Simulation summary

layered hexagonal phase of AlN containing calcium at 16.7% and zirconium at 16.7% of the cation sites, constrained to stay flat, film constrained in plane to the (0001) net of the wurtzite phase, equibiaxial strain 0%, alloy modeled by one Al<sub>32</sub>Ca<sub>8</sub>Zr<sub>8</sub>N<sub>48</sub> SQS | PBEsol (remark: not checked against measurements) | relative energy with respect to the wurtzite film 264.2 meV per formula unit
silicon-doped, cation-deficient Al<sub>0.75</sub>Sc<sub>0.25</sub>N, hexagonal BN-like polymorph with planarity enforced, 6.25% dopant and 2.08% compensating vacancies on cation sites, film constrained in plane to the (0001) net of the wurtzite phase, equibiaxial strain +3%, alloy modeled by one Al<sub>32</sub>Sc<sub>12</sub>Si<sub>3</sub>N<sub>48</sub> SQS | PBEsol (remark: not checked against measurements) | relative energy with respect to the wurtzite film 86.3 meV per formula unit
hafnium-doped, cation-deficient AlN, hexagonal BN-like polymorph with planarity enforced, 6.25% dopant and 2.08% compensating vacancies on cation sites, film constrained in plane to the (0001) net of the wurtzite phase, equibiaxial strain +2%, alloy modeled by one Al<sub>44</sub>Hf<sub>3</sub>N<sub>48</sub> SQS | r2SCAN+rVV10 (remark: not checked against measurements) | relative energy with respect to the wurtzite film 222.9 meV per formula unit
layered hexagonal (held flat) AlN with Zn on 16.7% of the cation sites and Si on 16.7% of the cation sites, clamped to the wurtzite phase's (0001) plane at -1% biaxial strain, one quasi-random Al32Zn8Si8N48 cell | r2SCAN+rVV10 (remark: not checked against measurements) | relative energy with respect to the wurtzite film 572.9 meV per formula unit
layered hexagonal Al<sub>0.75</sub>Sc<sub>0.25</sub>N held planar, containing substitutional oxygen on 6.25% of anion sites compensated by vacancies on 2.08% of cation sites, film constrained in plane to the (0001) net of the wurtzite phase, equibiaxial strain +3%, alloy modeled by one Al<sub>35</sub>Sc<sub>12</sub>N<sub>45</sub>O<sub>3</sub> SQS | LDA (remark: not checked against measurements) | relative energy with respect to the wurtzite film 68.0 meV per formula unit
layered hexagonal phase of AlN containing magnesium at 8.33% and zirconium at 8.33% of the cation sites, constrained to stay flat, film constrained in plane to the (0001) net of the wurtzite phase, equibiaxial strain -3%, alloy modeled by one Al<sub>40</sub>Mg<sub>4</sub>Zr<sub>4</sub>N<sub>48</sub> SQS | r2SCAN (remark: not checked against measurements) | relative energy with respect to the wurtzite film 555.2 meV per formula unit
Al<sub>0.67</sub>Sc<sub>0.33</sub>N with 16.7% cation-site Y doping in the layered-hexagonal (h-BN-type) phase, layers held planar, film constrained in plane to the (0001) net of the wurtzite phase, equibiaxial strain +3%, alloy modeled by one Al<sub>24</sub>Sc<sub>16</sub>Y<sub>8</sub>N<sub>48</sub> SQS | PBEsol (remark: not checked against measurements) | relative energy with respect to the wurtzite film 38.1 meV per formula unit
layered hexagonal phase of AlN containing zinc at 16.7% and zirconium at 16.7% of the cation sites, constrained to stay flat, film constrained in plane to the (0001) net of the wurtzite phase, equibiaxial strain -2%, alloy modeled by one Al<sub>32</sub>Zn<sub>8</sub>Zr<sub>8</sub>N<sub>48</sub> SQS | r2SCAN+rVV10 (remark: not checked against measurements) | relative energy with respect to the wurtzite film 444.8 meV per formula unit
layered hexagonal (held flat) AlN with Y on 33.3% of the cation sites, clamped to the wurtzite phase's (0001) plane at +2% biaxial strain, one quasi-random Al32Y16N48 cell | r2SCAN (remark: not checked against measurements) | relative energy with respect to the wurtzite film 240.8 meV per formula unit
layered hexagonal AlN held planar, containing substitutional oxygen on 6.25% of anion sites compensated by vacancies on 2.08% of cation sites, clamped to the wurtzite phase's (0001) plane at -1% biaxial strain, Al47N45O3 cell | HSE06 on r2SCAN+rVV10 geometries (remark: not checked against measurements) | relative energy with respect to the wurtzite film 479.5 meV per formula unit
layered hexagonal (held flat) AlN with Ca on 8.33% of the cation sites and Ti on 8.33% of the cation sites, clamped to the wurtzite phase's (0001) plane at -2% biaxial strain, one quasi-random Al40Ca4Ti4N48 cell | LDA (remark: not checked against measurements) | relative energy with respect to the wurtzite film 486.5 meV per formula unit